| Crystal | Symmetry | Functional | Result |
|---|---|---|---|
| wurtzite-derived BeSiN2 | - | r2SCAN | n(Si 3p) per atom summed over filled states 1.1; DOS-weighted average of E − E_VBM over occupied Si 3p states -4.16 eV; n(N 2p) per atom summed over filled states 4.4; DOS-weighted average of E − E_VBM over occupied N 2p states -2.90 eV |
| Ga1 Nb1 Ni6 | P-6m2 | r2SCAN | n(Nb 4d) per atom summed over filled states 4.4; E_F-referenced center of mass of the occupied Nb 4d partial DOS -3.39 eV; n(Ni 3d) per atom summed over filled states 8.8; E_F-referenced center of mass of the occupied Ni 3d partial DOS -2.08 eV; n(Ga 4s) per atom summed over filled states 1.2; E_F-referenced center of mass of the occupied Ga 4s partial DOS -7.84 eV |
| Al1 Cu4 Ga1 Sc1 Ti1 | P4/mmm | r2SCAN | n(Ga 4s) per atom summed over filled states 1.2; E_F-referenced center of mass of the occupied Ga 4s partial DOS -7.55 eV; n(Ga 4p) per atom summed over filled states 3.0; E_F-referenced center of mass of the occupied Ga 4p partial DOS -3.56 eV; n(Al 3p) per atom summed over filled states 2.9; E_F-referenced center of mass of the occupied Al 3p partial DOS -3.20 eV |
| Y4CoB14 | P4/mnc | r2SCAN | n(Y 4d) per atom summed over filled states 1.9; E_F-referenced center of mass of the occupied Y 4d partial DOS -3.81 eV; n(Co 3d) per atom summed over filled states 7.8; E_F-referenced center of mass of the occupied Co 3d partial DOS -2.31 eV; n(B 2p) per atom summed over filled states 2.5; E_F-referenced center of mass of the occupied B 2p partial DOS -4.67 eV |
| Nb5 Sb1 | Cmmm | r2SCAN | n(Nb 4d) per atom summed over filled states 4.3; E_F-referenced center of mass of the occupied Nb 4d partial DOS -1.88 eV; n(Sb 5s) per atom summed over filled states 1.4; E_F-referenced center of mass of the occupied Sb 5s partial DOS -10.78 eV; n(Sb 5p) per atom summed over filled states 3.4; E_F-referenced center of mass of the occupied Sb 5p partial DOS -4.27 eV |
| Ge2 La1 Mg1 | I4_1/amd | r2SCAN | n(La 5d) per atom summed over filled states 2.3; E_F-referenced center of mass of the occupied La 5d partial DOS -2.34 eV; n(La 4f) per atom summed over filled states 0.2; E_F-referenced center of mass of the occupied La 4f partial DOS -1.54 eV; n(Ge 4s) per atom summed over filled states 1.4; E_F-referenced center of mass of the occupied Ge 4s partial DOS -8.93 eV |
| Rh1 Sn1 Zr1 | P-62c | r2SCAN | n(Zr 4d) per atom summed over filled states 2.9; E_F-referenced center of mass of the occupied Zr 4d partial DOS -2.51 eV; n(Rh 4d) per atom summed over filled states 8.4; E_F-referenced center of mass of the occupied Rh 4d partial DOS -2.95 eV; n(Sn 5s) per atom summed over filled states 1.3; E_F-referenced center of mass of the occupied Sn 5s partial DOS -8.38 eV |
| As1 Fe1 O4 | I-4 | r2SCAN+U | n(O 2p) per atom summed over filled states 5.0; DOS-weighted average of E − E_VBM over occupied O 2p states -2.11 eV |
| C4 N4 Pt1 Zn1 | P4_2/mcm | r2SCAN | n(Zn 3d) per atom summed over filled states 9.9; DOS-weighted average of E − E_VBM over occupied Zn 3d states -4.21 eV; n(Pt 5d) per atom summed over filled states 8.5; DOS-weighted average of E − E_VBM over occupied Pt 5d states -1.74 eV; n(C 2p) per atom summed over filled states 2.5; DOS-weighted average of E − E_VBM over occupied C 2p states -2.96 eV |
| Ca2 Cu1 Sb3 Zn2 | P6_3/mmc | r2SCAN+rVV10 | n(Sb 5p) per atom summed over filled states 4.7; E_F-referenced center of mass of the occupied Sb 5p partial DOS -3.10 eV |
| In1 Sn1 Zr4 | P4/mcc | r2SCAN | n(Zr 4d) per atom summed over filled states 3.0; E_F-referenced center of mass of the occupied Zr 4d partial DOS -1.11 eV; n(In 5s) per atom summed over filled states 1.1; E_F-referenced center of mass of the occupied In 5s partial DOS -5.94 eV; n(In 5p) per atom summed over filled states 2.5; E_F-referenced center of mass of the occupied In 5p partial DOS -2.10 eV |
| SrYAgBr6 | P-31c | r2SCAN+rVV10 | n(Ag 4d) per atom summed over filled states 9.9; DOS-weighted average of E − E_VBM over occupied Ag 4d states -1.75 eV; n(Y 4d) per atom summed over filled states 1.6; n(Br 4p) per atom summed over filled states 5.6; DOS-weighted average of E − E_VBM over occupied Br 4p states -2.09 eV |
| As1 Sc2 Zr1 | Cmcm | r2SCAN | n(Sc 3d) per atom summed over filled states 1.9; E_F-referenced center of mass of the occupied Sc 3d partial DOS -1.51 eV; n(Zr 4d) per atom summed over filled states 3.3; E_F-referenced center of mass of the occupied Zr 4d partial DOS -1.28 eV; n(As 4s) per atom summed over filled states 1.6; E_F-referenced center of mass of the occupied As 4s partial DOS -11.52 eV |
| Ca1 Co1 F4 | I4_1/a | r2SCAN+U | n(Co 3d) per atom summed over filled states 7.1; DOS-weighted average of E − E_VBM over occupied Co 3d states -2.09 eV; n(F 2p) per atom summed over filled states 5.8; DOS-weighted average of E − E_VBM over occupied F 2p states -3.48 eV |
| In1 Ru2 Zr1 | P4/mmm | r2SCAN | n(Ru 4d) per atom summed over filled states 7.5; E_F-referenced center of mass of the occupied Ru 4d partial DOS -1.93 eV; n(Zr 4d) per atom summed over filled states 2.8; E_F-referenced center of mass of the occupied Zr 4d partial DOS -2.60 eV; n(In 5s) per atom summed over filled states 1.0; E_F-referenced center of mass of the occupied In 5s partial DOS -6.55 eV |
| Ir1 Np1 O6 Sr1 | P-31c | r2SCAN+U | n(Np 6d) per atom summed over filled states 1.6; DOS-weighted average of E − E_VBM over occupied Np 6d states -4.82 eV; n(Np 5f) per atom summed over filled states 3.6; DOS-weighted average of E − E_VBM over occupied Np 5f states -2.31 eV; n(Ir 5d) per atom summed over filled states 6.6; DOS-weighted average of E − E_VBM over occupied Ir 5d states -3.67 eV |